Calculated properties

compound & space group & case & functional & remark & result \\
\hline
Au_Zr in a-ZrB$_2$ & - & mean value over the sites sampled & PBEsol on r2SCAN geometries & not checked against measurements; a learned potential made the glass; some hops end in hardly any well; some hops differ from the host atom's; only 2 sites gave a value; sites were chosen for an easy hop of the host's atom & activation energy of the vacancy hop relative to that of Zr itself (difference in barriers minus vacancy binding) -0.69 eV \\
Ni$_2$Si & Pnma, orthorhombic & vacancy-mediated migration of Pd, Ni-site species + V_Ni pair, cell setting with b < a < c & r2SCAN meta-GGA & - & q$_{Bader}$(Pd) at the transition state -0.91 e; magnetic moment of Pd at the transition state 0 μ_B; relaxation volume at the saddle point 4.6 Å^3; nearest palladium-silicon distance at the transition state 2.31 angstrom; nearest palladium-nickel distance at the transition state 2.61 angstrom \\
Ga$_2$O$_3$ glass & - & reaction Ga-O + HBr → Ga-Br + H-O of one molecule with one Ga-O bond, at one Ga–O–Ga bridge of 103° chosen for a low-energy transition state and product, scissile bond 1.79 Å, 4 O around the attacked Ga, 2 Ga around the leaving O & r2SCAN+rVV10 & a learned potential made the glass; the molecule falls apart with no barrier; the attacked bond doesn't fully break & calculated band gap E$_g$ of the simulation cell (Γ point, product) 2.21 eV \\
Ni$_3$Si & Pm-3m, cubic & bound Ar–vacancy pair, with the vacancy on the Ni site, & r2SCAN+rVV10 on rescaled r2SCAN geometries & not checked against measurements; the lowest interstitial has a host atom off its site, which may take a high barrier to reach; in the undisturbed crystal it would dissolve less, bind to vacancies more strongly and perhaps move faster; the small cell strains the interstitial, raising its energy & log10 of the vacancy concentration per host atom required to trap 50% of the Ar at 100 °C -65.2; log10 of the vacancy concentration per host atom required to trap 50% of the Ar at 400 °C -35.8; log10 of the vacancy concentration per host atom required to trap 50% of the Ar at 800 °C -22.2 \\
Nb$_4$N$_3$ & I4/mmm, tetragonal & Zn$_\text{i}$ migration & optB86b-vdW on r2SCAN geometries & not checked against measurements; a lower path may be missing & in-plane migration barrier, (001) plane 3.70 eV; upper bound on the barrier to 3D long-range migration, E$_m$ 4.53 eV; transition-state solution energy of Zn, highest saddle, vs. elemental bulk Zn 7.14 eV \\
monoclinic ZrO$_2$ & P2$_1$/c, monoclinic & F-for-O substitution next to a Hf-for-Zr substitution, charge 0, spin 1/2, on the O site with 3 Zr at a mean 2.09 Å, about C1 symmetry, nucleus: Zr with 7 O at 2.04 to 2.28 Å, 3.37 Å from the atom with the most spin & r2SCAN on HSE06 geometries & hardly checked against measurements for such a metal; much of the isotropic part may be the PAW potential's error; the isotropic part is numerically unsure by about 3 MHz; the orbital term is left out, and may be large; the isotropic part lacks core polarization; in a test radical the isotropic part was over 25% off the all-electron value & ⁹¹Zr isotropic hyperfine coupling constant 10.4 MHz \\
In at the Σ5 (310)[001] symmetric tilt grain boundary in fcc Ir & - & substituting for Ir 0.6 Å from the boundary plane, one solute atom per 0.94 nm² & r2SCAN meta-GGA & this method missed its lab check & impurity segregation energy with respect to the substitutional position in bulk Ir (negative = attractive) -0.51 eV \\
3C-SiC & F-43m, cubic & N at an interstitial site, 3C polytype, charge 0, C2v symmetry, local vibrational mode: the 3rd highest of 4 & r2SCAN meta-GGA & - & ν$_{harm}$(¹⁵N) − ν$_{harm}$(¹⁴N) for isotopic substitution of the defect N -25.3 1/cm \\
a C dangling bond (backed by three Si) near the interface of SiO2 on the polar faces of 4H-SiC & - & 0.8 Å into the 4H-SiC from interface 2, the C face, (000-1), of 4H-SiC against SiO2, total charge 0, reaction: C• + H2S → C-SH + H & r2SCAN+rVV10 & one path at one site in one model; the bonds that change differ from those named; the end is hardly a minimum; not checked against measurements & reverse reaction barrier 0.00 eV; ΔE$_{rxn}$ 2.27 eV \\
zinc-doped InAlP$_2$ (P-4m2) with [Zn_In] = 1.4×10²¹ cm⁻³ (12.5% of that sublattice) & - & chemically ordered alloy, periodic neutral impurities, r2SCAN lattice of the undoped host, spin-orbit coupling neglected & HSE06 on r2SCAN geometries & this method missed its lab check & calculated doping-induced band gap change between the host-like band edges -0.033 eV \\
cubic diamond (C) & - & substitutional Mg next to substitutional Si, global-minimum configuration found for each charge state & r2SCAN meta-GGA & - & (1−/0) level relative to the valence band maximum 3.60 eV; ∂(ε(0/-1) − E$_{VBM}$)/∂P 9 meV/GPa; pressure derivative of the (0/-1) level depth below the conduction-band minimum -4 meV/GPa \\
amorphous SiO2 with 4.1 OH per nm² & - & band of the O-H stretch of hydrogen-bonded OH bonded to Si (the higher in wavenumber of 2 such; one mode per cell) at the reacting site before the step (O)2Hf(NEtMe)2* + H2O → (O)2Hf(NEtMe)(OH)* + HNEtMe (earlier: Hf(NEtMe)4 binds at O-H and loses NEtMe as HNEtMe, then the grafted group loses NEtMe as HNEtMe to another O-H), 1.5 nm² cell & DFT (PBEsol) & not checked against measurements; one small patch, and a learned potential made the glass & I$_{IR}$ per cell (E ⊥ surface) 4.0 km/mol \\
elementary step SiI$_2$CH$_3$* → SiICH$_3$* + I* on the Si-terminated (210) surface of HfSi (cell with b < c < a) & - & - & rev-vdW-DF2 & this method missed its lab check & reaction barrier measured from the adsorbed reactant 0.05 eV \\
adsorbed cyclo[CH(SiI$_3$)CHCHCHCH] → adsorbed cyclopentadienyl + adsorbed SiI$_3$ on TiSi$_2$(131) in the C54 structure, Si/Ti-terminated, axes a < b < c & - & - & harmonic transition-state theory on rev-vdW-DF2 & this method missed its lab check on barriers; it probably has a faster way to split & log10 of the forward rate constant in s⁻¹ at 200 °C 11.8; log10 of the forward rate constant in s⁻¹ at 300 °C 12.0; log10 of the forward rate constant in s⁻¹ at 400 °C 12.2; log10(k$_{rev}$/s⁻¹) at 300 °C, per site at unit coverages -10.3; log10 of the fraction of gas-phase collisions with the surface that lead to reaction at 300 °C 0.0 \\
interstitial carbon near the interface between amorphous HfO$_2$ and the underlying amorphous In$_3$GaZn$_2$O$_8$ & - & 0.9 Å into the amorphous In3GaZn2O8 from interface 2, bonded to 3 O at charge +4, bonded to 1 In + 2 O at charge +2 & HSE06 hybrid DFT & one site in one model; a metastable level; the glass itself may hold the carrier; includes a wider rearrangement of the stack; not converged with the cell's size; this method missed its lab check; includes rebonding & mass-weighted distortion ΔQ (+3/+2) 36.6 amu^½ Å \\
reaction RhCl(CO)2* → Rh(CO)2* + Cl* on Si-terminated MnP-type RhSi(011) (axes b < a < c) precovered with 7.6 Cl per nm² & - & cell cross-section 1.58 nm^2 & RPBE//rev-vdW-DF2 & the layer rearranges into a higher form than its reference, and a lower one may exist; any barrier to entering the layer is left out; the top lies below the separated reactants or products & apparent activation energy relative to the gas-phase reactant 0.64 eV \\
a shorted capacitor of polar (Pca21) ZrO2 (001) between B-ended TiB2(0001) electrodes & - & 8 cation planes thick, AlB2-type TiB2 strained to fit the film, abrupt single-domain model, polarization counted from cubic fluorite, at the interface that the polarization points toward & r2SCAN+rVV10 & not checked against measurements; the film reconstructed here & d(outermost film cations–first electrode plane) 2.25 angstrom; first-layer buckling of the electrode 0.41 angstrom; electrode Bader charge (half nearest the interface) -1.13 e/nm²; Bader atomic charge averaged over the film's outermost O atoms -1.37 e; greatest out-of-plane protrusion of the film's O atoms past its interfacial cation layer 0.60 angstrom \\
rutile GeO$_2$ & - & vacant Ge site, μ$_{tot}$(q = 0) = 2 μB, μ$_{tot}$(q = -1) = 1 μB & r2SCAN + one-dimensional multiphonon theory with HSE06 coupling & the same atoms are lower as another defect; the spin is unsure; such values missed their lab check badly, and real capture can be far faster & electron trapping cross-section at 300 K, direct multiphonon mechanism, trap charge 0 before capture 1.6e-19 cm² \\
H/Si$_{0.75}$Ge$_{0.25}$(001)-(2×1) (covered except at the reacting site) & - & band of the antisymmetric deformation of SiH3 bonded to Si (4 modes per cell) at the reacting site after the step Si2H6(g) → SiH3* + SiH3* (at the two atoms of one dimer (bare Si and bare Si)), supercell cross-section 2.4 nm² & rev-vdW-DF2 & not checked against measurements; the product may have lower forms & I$_{IR}$ per cell (E ⊥ surface) 5.1 km/mol \\
HfSiO$_4$ & I4$_1$/amd, tetragonal & Al-for-Si substitution next to a N-for-O substitution, charge +1, spin 1/2, about C1 symmetry, nucleus: Si with 4 O at 1.60 to 1.75 Å, 2.55 Å from the atom with the most spin & PBEsol on HSE06 geometries & this charge is never the stable one & site spin magnetisation (Voronoi-cell integration) 0.011 electrons \\
amorphous In-Ga oxide (In:Ga = 2:1) & - & O atom (bonded to 2 In and 1 Ga; 3.71 Å from the defect) at an O vacancy holding one H (charge -1; as H on metal; the missing O was bonded to 2 In and 1 Ga; nearest metals Ga at 1.9 Å, In at 2.2 Å, In at 2.3 Å, In at 3.0 Å and In at 3.6 Å) & LAK on r2SCAN geometries & such values missed their lab check; a learned potential made the glass; it may ionize in a larger cell; metals trap two of the electrons, and in HSE06 such forms are almost never as stable as charge +1; includes a lasting rearrangement of the glass & ¹⁷O C_Q 4.17 MHz \\
hydroxylated monoclinic HfO2(-111), with 2.3 terminal OH and 2.3 bridging OH per nm² & - & surface O atom (bonded to Hf, and to Ta of the adsorbate; accepting an H bond from O; level with the adsorbate-free surface's top heavy atom) beside the adsorbed product of the step O-H* + Ta(NtBu)(NEt2)3 → O-Ta(NtBu)(NEt2)2* + HNEt2, coverage 0.76 per nm² & r2SCAN+rVV10 & the product may have lower forms & r(O-Hf) 2.06 angstrom; O–Ta bond length to the adsorbate 1.86 angstrom; H···acceptor distance of the hydrogen bond accepted from O 1.93 angstrom \\
Sn-substituted Pca2₁ ZrO$_2$, 6.25% of cation sites & - & ε = -2% (biaxial), (111) film, Zr$_{30}$Sn$_2$O$_{64}$ SQS supercell, uniform P reversal, oxygen moving across the cation planes via a Pbcm structure & r2SCAN+rVV10 & - & average relative displacement of anions and cations on polarization reversal 0.668 angstrom; effective charge per anion over the polarization reversal path -2.03 e \\
zinc-blende BN & - & C-for-N substitution next to a Mg-for-B substitution, charge +1, spin 1/2, about C1 symmetry, nucleus: C with 3 B at 1.52 to 1.61 Å, 1 N at 1.56 Å and 1 Mg at 1.92 Å, part of the defect, 3.23 Å from the atom with the most spin & r2SCAN on HSE06 geometries & probably depends on the cell's size & site spin magnetisation (Voronoi-cell integration) 0.022 electrons \\